Relaxed structures from a DFT study of ZrO2 (Pca21); polar orthorhombic structure, axes b < c < a, in shear on (110) along [001]

They can include metastable forms, forms that only their symmetry keeps from distorting, and reference structures, such as a clean host or a free molecule. Many lattices were held, and may come from another functional.

The crystal (8 O and 4 Zr atoms), relaxed in r2SCAN with its shear strain held at 1.4% and its other strains free:
12
Lattice="0.0515 3.8141 3.6601 0.051 -3.5127 3.6601 5.0985 0 0" pbc="T T T"
O 3.112 0.276 0.744
Zr 1.289 -0.817 1.081
O 0.573 1.157 1.588
Zr 3.858 0.856 2.695
O 0.04 -1.011 2.803
O 2.591 -0.856 2.951
O 0.064 1.151 4.365
O 2.615 1.307 4.518
Zr 1.334 -0.552 4.629
O 3.175 -0.856 5.735
Zr 3.903 1.124 6.228
O 0.636 0.03 6.586

The crystal (8 O and 4 Zr atoms), relaxed in r2SCAN with its shear strain held at 3.5% and its other strains free:
12
Lattice="0.1303 3.8152 3.6608 0.1261 -3.5144 3.6608 5.1003 0 0" pbc="T T T"
O 3.131 0.283 0.751
Zr 1.32 -0.814 1.069
O 0.607 1.158 1.582
Zr 3.919 0.857 2.698
O 0.1 -1.016 2.795
O 2.656 -0.858 2.951
O 0.16 1.141 4.36
O 2.715 1.304 4.525
Zr 1.433 -0.551 4.635
O 3.287 -0.857 5.747
Zr 4.032 1.129 6.223
O 0.764 0.027 6.594

The crystal (8 O and 4 Zr atoms), relaxed in r2SCAN with its shear strain held at 7% and its other strains free:
12
Lattice="0.2683 3.8205 3.6641 0.2451 -3.5215 3.6641 5.1085 0 0" pbc="T T T"
O 3.153 0.316 0.764
Zr 1.378 -0.809 1.033
O 0.65 1.164 1.554
Zr 4.03 0.859 2.703
O 0.202 -1.029 2.757
O 2.777 -0.851 2.959
O 0.331 1.106 4.348
O 2.896 1.301 4.556
Zr 1.611 -0.554 4.656
O 3.455 -0.86 5.802
Zr 4.26 1.141 6.221
O 0.959 0.008 6.615

The crystal (8 O and 4 Zr atoms), relaxed in r2SCAN with its shear strain held at 5.25% and its other strains free:
12
Lattice="0.1975 3.8171 3.6619 0.1872 -3.5175 3.6619 5.1033 0 0" pbc="T T T"
O 3.143 0.295 0.757
Zr 1.347 -0.812 1.055
O 0.631 1.16 1.572
Zr 3.972 0.858 2.7
O 0.15 -1.021 2.783
O 2.714 -0.857 2.953
O 0.243 1.128 4.355
O 2.802 1.302 4.536
Zr 1.519 -0.551 4.643
O 3.376 -0.858 5.765
Zr 4.143 1.133 6.221
O 0.866 0.021 6.603

The crystal (8 O and 4 Zr atoms), relaxed in r2SCAN with its shear strain held at 6.12% and its other strains free:
12
Lattice="0.2326 3.8187 3.6628 0.216 -3.5192 3.6628 5.1056 0 0" pbc="T T T"
O 3.148 0.305 0.76
Zr 1.362 -0.81 1.045
O 0.641 1.162 1.564
Zr 4.001 0.859 2.702
O 0.176 -1.025 2.771
O 2.744 -0.854 2.955
O 0.286 1.118 4.352
O 2.848 1.302 4.545
Zr 1.564 -0.552 4.649
O 3.416 -0.859 5.781
Zr 4.201 1.137 6.22
O 0.913 0.015 6.609

The crystal (8 O and 4 Zr atoms), relaxed in r2SCAN with its shear strain held at 8.32% and its other strains free:
12
Lattice="0.3458 3.832 3.6711 0.2665 -3.523 3.6711 5.118 0 0" pbc="T T T"
O 3.149 0.367 0.772
Zr 1.414 -0.796 0.999
O 0.651 1.18 1.521
O 0.235 -1.037 2.696
Zr 4.093 0.859 2.717
O 2.831 -0.83 2.971
O 0.407 1.058 4.342
O 2.986 1.309 4.593
Zr 1.703 -0.56 4.689
O 3.489 -0.852 5.882
Zr 4.371 1.164 6.23
O 1.008 -0.008 6.64

The crystal (8 O and 4 Zr atoms), relaxed in r2SCAN with its shear strain held at 7.88% and its other strains free:
12
Lattice="0.3128 3.8259 3.667 0.266 -3.5225 3.667 5.113 0 0" pbc="T T T"
O 3.155 0.337 0.768
Zr 1.397 -0.803 1.017
O 0.656 1.171 1.539
O 0.225 -1.033 2.731
Zr 4.066 0.86 2.709
O 2.81 -0.843 2.964
O 0.378 1.085 4.345
O 2.949 1.304 4.573
Zr 1.664 -0.555 4.671
O 3.487 -0.857 5.837
Zr 4.327 1.152 6.224
O 0.999 0.002 6.627

The crystal (8 O and 4 Zr atoms), relaxed in PBEsol with its shear strain held at 1.4% and its other strains free:
12
Lattice="0.05 3.7916 3.6427 0.0519 -3.5002 3.6427 5.0723 0 0" pbc="T T T"
O 3.103 0.262 0.744
Zr 1.276 -0.814 1.081
O 0.577 1.146 1.591
Zr 3.832 0.843 2.682
O 0.041 -1.006 2.806
O 2.579 -0.869 2.934
O 0.064 1.156 4.346
O 2.602 1.293 4.482
Zr 1.32 -0.549 4.607
O 3.165 -0.856 5.696
Zr 3.875 1.11 6.193
O 0.639 0.033 6.551

The crystal (8 O and 4 Zr atoms), relaxed in PBEsol with its shear strain held at 3.5% and its other strains free:
12
Lattice="0.1253 3.7918 3.6428 0.1295 -3.5023 3.6428 5.0739 0 0" pbc="T T T"
O 3.124 0.267 0.751
Zr 1.307 -0.812 1.07
O 0.612 1.146 1.587
Zr 3.891 0.845 2.683
O 0.101 -1.011 2.802
O 2.643 -0.872 2.933
O 0.158 1.149 4.341
O 2.698 1.288 4.488
Zr 1.416 -0.548 4.61
O 3.278 -0.858 5.704
Zr 4.001 1.113 6.187
O 0.767 0.031 6.558

The crystal (8 O and 4 Zr atoms), relaxed in PBEsol with its shear strain held at 7% and its other strains free:
12
Lattice="0.2547 3.7928 3.6438 0.2553 -3.5113 3.6438 5.0816 0 0" pbc="T T T"
O 3.15 0.293 0.764
Zr 1.363 -0.81 1.038
O 0.659 1.147 1.561
Zr 3.999 0.847 2.684
O 0.207 -1.024 2.776
O 2.763 -0.871 2.935
O 0.324 1.121 4.328
O 2.872 1.278 4.515
Zr 1.586 -0.552 4.622
O 3.452 -0.866 5.747
Zr 4.223 1.118 6.182
O 0.965 0.008 6.573

The crystal (8 O and 4 Zr atoms), relaxed in PBEsol with its shear strain held at 5.25% and its other strains free:
12
Lattice="0.1894 3.7922 3.6432 0.1929 -3.5062 3.6432 5.0768 0 0" pbc="T T T"
O 3.138 0.277 0.757
Zr 1.334 -0.811 1.057
O 0.637 1.146 1.577
Zr 3.944 0.846 2.684
O 0.153 -1.017 2.792
O 2.7 -0.872 2.933
O 0.24 1.137 4.336
O 2.783 1.283 4.499
Zr 1.5 -0.549 4.615
O 3.367 -0.862 5.72
Zr 4.11 1.115 6.184
O 0.868 0.022 6.565

The crystal (8 O and 4 Zr atoms), relaxed in PBEsol with its shear strain held at 6.12% and its other strains free:
12
Lattice="0.222 3.7925 3.6435 0.2238 -3.5086 3.6435 5.0789 0 0" pbc="T T T"
O 3.144 0.285 0.76
Zr 1.348 -0.81 1.048
O 0.648 1.147 1.57
Zr 3.971 0.847 2.684
O 0.179 -1.021 2.785
O 2.731 -0.872 2.933
O 0.281 1.129 4.332
O 2.827 1.281 4.506
Zr 1.542 -0.551 4.618
O 3.409 -0.864 5.732
Zr 4.166 1.117 6.183
O 0.917 0.016 6.569

The crystal (8 O and 4 Zr atoms), relaxed in PBEsol with its shear strain held at 8.75% and its other strains free:
12
Lattice="0.3309 3.7956 3.6459 0.3075 -3.5182 3.6459 5.0901 0 0" pbc="T T T"
O 3.156 0.328 0.773
Zr 1.4 -0.806 1.004
O 0.671 1.152 1.53
O 0.263 -1.035 2.737
Zr 4.064 0.847 2.69
O 2.834 -0.862 2.943
O 0.415 1.087 4.318
O 2.973 1.274 4.542
Zr 1.685 -0.561 4.637
O 3.515 -0.87 5.806
Zr 4.35 1.127 6.184
O 1.044 -0.017 6.586

The crystal (8 O and 4 Zr atoms), relaxed in PBEsol with its shear strain held at 9.19% and its other strains free:
12
Lattice="0.3587 3.7973 3.6483 0.3127 -3.5207 3.6483 5.0956 0 0" pbc="T T T"
O 3.15 0.356 0.778
Zr 1.417 -0.803 0.983
O 0.664 1.157 1.508
O 0.277 -1.039 2.706
Zr 4.091 0.845 2.695
O 2.858 -0.852 2.948
O 0.447 1.062 4.314
O 3.011 1.273 4.561
Zr 1.723 -0.569 4.651
O 3.513 -0.87 5.853
Zr 4.393 1.134 6.188
O 1.049 -0.035 6.594

The crystal (8 O and 4 Zr atoms), relaxed in RPBE with its shear strain held at 1.4% and its other strains free:
12
Lattice="0.061 3.903 3.7156 0.0438 -3.5369 3.7156 5.1667 0 0" pbc="T T T"
O 3.121 0.328 0.739
Zr 1.327 -0.81 1.086
O 0.55 1.205 1.573
Zr 3.93 0.897 2.733
O 0.047 -1.026 2.773
O 2.637 -0.782 3.015
O 0.077 1.132 4.413
O 2.666 1.386 4.647
Zr 1.376 -0.532 4.712
O 3.184 -0.836 5.865
Zr 3.979 1.188 6.329
O 0.614 0.045 6.703

The crystal (8 O and 4 Zr atoms), relaxed in RPBE with its shear strain held at 2.45% and its other strains free:
12
Lattice="0.1117 3.9093 3.7183 0.0723 -3.5354 3.7183 5.1684 0 0" pbc="T T T"
O 3.129 0.338 0.742
Zr 1.344 -0.802 1.078
O 0.567 1.212 1.571
Zr 3.964 0.898 2.74
O 0.071 -1.027 2.756
O 2.667 -0.779 3.019
O 0.127 1.12 4.412
Zr 1.432 -0.53 4.725
O 2.722 1.392 4.653
O 3.239 -0.829 5.88
Zr 4.05 1.2 6.328
O 0.678 0.051 6.715

The crystal (8 O and 4 Zr atoms), relaxed in RPBE with its shear strain held at 2.98% and its other strains free:
12
Lattice="0.1398 3.9151 3.7208 0.0844 -3.5339 3.7208 5.1697 0 0" pbc="T T T"
O 3.132 0.346 0.744
Zr 1.354 -0.797 1.073
O 0.574 1.217 1.568
O 0.081 -1.028 2.743
Zr 3.983 0.899 2.744
O 2.683 -0.774 3.022
O 0.153 1.11 4.412
Zr 1.463 -0.528 4.735
O 2.751 1.399 4.66
O 3.265 -0.824 5.893
Zr 4.088 1.21 6.33
O 0.71 0.056 6.724

The crystal (8 O and 4 Zr atoms), relaxed in RPBE with its shear strain held at 3.5% and its other strains free:
12
Lattice="0.1733 3.9262 3.7251 0.0908 -3.531 3.7251 5.1722 0 0" pbc="T T T"
O 3.134 0.361 0.746
Zr 1.367 -0.788 1.068
O 0.582 1.227 1.565
O 0.087 -1.029 2.72
Zr 4.006 0.901 2.751
O 2.696 -0.764 3.029
O 0.178 1.095 4.413
O 2.783 1.411 4.672
Zr 1.497 -0.523 4.752
O 3.289 -0.813 5.914
Zr 4.129 1.226 6.333
O 0.739 0.066 6.738
